First-principles data

Compound & Space group & Functional & Result \\
\hline
orthorhombic CaAu10Zn2 intermetallic & Fmmm & r2SCAN & incompressibility 118 GPa \\
monoclinic PbHg8Zn7O16 (lead mercury zinc oxide) & C2/m & r2SCANh & computed E_gap 1.71 eV \\